First-principles data

[r2SCAN+D3(BJ)] orthorhombic InPS3 in Cmc21: orientationally averaged effective hole mass (harmonic average) = 0.584 mₑ
[DFT (PBEsol)] tetragonal ordered YGa0.5Al0.5N2 in I-4, cell parameters taken from In2GaAlN4 (remark: doubtful): orientationally averaged effective hole mass (harmonic average) = 1.668 mₑ
[DFT (r2SCAN)] monoclinic Sc3AlGeO8 in Cm: orientationally averaged effective hole mass (harmonic average) = 2.057 mₑ, highest Γ-point phonon frequency of the simulation cell = 750.0 cm^-1
[DFT (LDA)] monoclinic rubidium indium lanthanum sulfide Rb2InLaS4 in P2/m: orientationally averaged effective hole mass (harmonic average) = 0.591 mₑ
[BEEF-vdW] monoclinic barium niobium oxide Ba2Nb2O7 in C2/m (remark: doubtful): orientationally averaged effective hole mass (harmonic average) = 3.133 mₑ
[GLLB-SC] rhombohedral Tl3PS3 in R3m: orientationally averaged effective hole mass (harmonic average) = 0.768 mₑ
[GAM] cubic Ba2MgSeO6 in Fm-3m (remark: doubtful): orientationally averaged effective hole mass (harmonic average) = 1.419 mₑ
[TASK] tetragonal Sr4Sb2O in I4mm: orientationally averaged effective hole mass (harmonic average) = 0.381 mₑ
[DFT (PBEsol)] Mg4Se3Te in R3m: orientationally averaged effective hole mass (harmonic average) = 0.484 mₑ, G_VRH = 13.94 GPa, E_VRH = 37.81 GPa, elastic stiffness constant C11 = 67.17 GPa, elastic stiffness constant C12 = 34.12 GPa
[AM05] rhombohedral potassium lutetium telluride KLuTe2 in R-3m: orientationally averaged effective hole mass (harmonic average) = 0.286 mₑ
[DFT (r2SCAN)] monoclinic Cd2ZnSeTe2 in Cm: orientationally averaged effective hole mass (harmonic average) = 0.229 mₑ
[r2SCAN+D3(BJ)] trigonal CsGeSbBr6 in P312 (remark: doubtful): orientationally averaged effective hole mass (harmonic average) = 3.662 mₑ
[DFT (PBEsol)] Sc2O2Se in P-3m1: orientationally averaged effective hole mass (harmonic average) = 0.452 mₑ, G_VRH = 74.99 GPa, E_VRH = 190.3 GPa, elastic stiffness constant C11 = 224.5 GPa, elastic stiffness constant C12 = 95.88 GPa
[r2SCAN+D4+SOC] monoclinic potassium silver thorium sulfide K2Ag2ThS4 in C2/m (remark: doubtful): orientationally averaged effective hole mass (harmonic average) = 0.909 mₑ
[DFT (PBEsol)] monoclinic Cu2ZnSiSSe3 in Cm: orientationally averaged effective hole mass (harmonic average) = 0.268 mₑ, G_VRH = 31.82 GPa, E_VRH = 84.04 GPa, νH = 0.320, polycrystalline longitudinal elastic wave velocity vl = 4.854 km/s
[vdW-DF2] monoclinic potassium cadmium bromide K2CdBr4 in C2/m (remark: doubtful): orientationally averaged effective hole mass (harmonic average) = 1.310 mₑ